Computed values

Formula & Symmetry & System & Functional & Mean transverse strain [%] \\
\hline
InAl6P7 & R3m & +2% uniaxial strain along [11-20] & hybrid DFT (HSE06) & -0.507 \\
higher manganese silicide Mn$_4$Si$_7$ & - & uniaxial strain ε = -1.6% along [001] & DFT (r2SCAN) & 0.323 \\
Al3 Ni4 W1 & #139 & uniaxial strain ε = -2% along [001] & DFT (r2SCAN) & 0.779 \\
CaBe2Ge2-type YIr$_2$Si$_2$ & - & uniaxial strain ε = +1.2% along [001] & DFT (r2SCAN) & -0.393 \\
In1 Sc1 Te3 & #36 & uniaxial strain ε = -4.5% along [100] & HSE06+D3 & 1.141 \\
sodium lanthanum titanate & #123 & uniaxial strain ε = -1.6% along [110] & DFT (r2SCAN) & 0.435 \\
Cd4 Se5 Sn1 & #139 & uniaxial strain ε = +0.75% along [110] & DFT (r2SCAN) & -0.199 \\
Al1 Ba2 Ga1 H2 Sn2 & #156 & uniaxial strain ε = +2.25% along [0001] & DFT (r2SCAN) & -0.326 \\
Ge2 O7 Sr3 & #139 & uniaxial strain ε = +1.5% along [110] & DFT (r2SCAN) & -0.285 \\
Cd3 S1 Se2 & #156 & uniaxial strain ε = +3.6% along [0001] & DFT (r2SCAN) & -1.121 \\
Ta5W3 & P4/mmm & -0.8% uniaxial strain along [001] & DFT (r2SCAN) & 0.290 \\
Cs2 I6 Li1 V1 & #164 & uniaxial strain ε = +1% along [0001] & DFT (r2SCAN) & -0.077 \\
Cr2 O8 Sr3 & #166 & uniaxial strain ε = +0.75% along [0001] & DFT (r2SCAN) & -0.270 \\
Ge3 Sc5 & #193 & uniaxial strain ε = +2.4% along [1$\bar{1}$00] & DFT (r2SCAN) & -0.459 \\
LaLuSc2Se6 & P3m1 & -1.5% uniaxial strain along [1-100] & DFT (PBEsol) & 0.876 \\
Al2 Cu1 Ti2 & #160 & uniaxial strain ε = +1% along [0001] & DFT (r2SCAN) & -0.224 \\
Ag2 Pd5 Te1 & #107 & uniaxial strain ε = -1.2% along [001] & DFT (r2SCAN) & 0.597 \\
Ca4 O6 Ru1 & #167 & uniaxial strain ε = -0.8% along [0001] & DFT (r2SCAN) & 0.236 \\
Sc3Ti5N8 & R-3m & -2% uniaxial strain along [1-100] & DFT (r2SCAN) & 0.437 \\
Al3 Ge1 Ir1 Sn1 Y3 & #174 & uniaxial strain ε = -1.5% along [11$\bar{2}$0] & DFT (r2SCAN) & 0.366 \\
Pb4 Se5 Sn1 & #166 & uniaxial strain ε = +2.4% along [1$\bar{1}$00] & DFT (r2SCAN) & -0.719 \\
Nb1 W7 & #123 & uniaxial strain ε = +2.4% along [110] & DFT (r2SCAN) & -0.611 \\
Cd3 Mg3 S2 Se4 & #156 & uniaxial strain ε = -1% along [11$\bar{2}$0] & hybrid DFT (HSE06) & 0.344 \\
Co9 Fe2 Pd1 & #156 & uniaxial strain ε = -1% along [0001] & DFT (PBEsol) & 0.205 \\